Calculated properties

Ir2Co3 (space group I4/mmm), (1 1 0) surface plane, 3.7 Å thick film by HSE06 -> net moment 1.72 μB/atom
In7GaP6As2 (space group Pm), neutral In vacancy (site 7 of 7), 32-atom cell by r²SCAN -> mean outward shift of the defect site's first shell of neighbours -0.189 Å, largest shift of a host atom 0.292 Å
ordered In0.5Al0.5S0.75Se0.25, sheet by HSE06@PBE (remark: doubtful) -> electron affinity 3.73 eV
La6IrCoPt2 (space group R3), point defect Ca_La (site 2 of 2), substituted fraction x = 1/24 by r²SCAN -> lattice constant a 7.252 Å, lattice constant c 19.97 Å, mean distance from the doped site to its 4 nearest neighbours 2.971 Å, change in volume per atom -0.540 %